Calculated properties

According to scalar-relativistic r²SCAN, the He + B system (two neutral atoms in free space) (lowest-lying state found, unrestricted orbitals) has an expectation value of S² (2 Å apart) of 0.76, an expectation value of S² (2.2 Å apart) of 0.76, an expectation value of S² (2.4 Å apart) of 0.76 and an expectation value of S² (2.6 Å apart) of 0.76.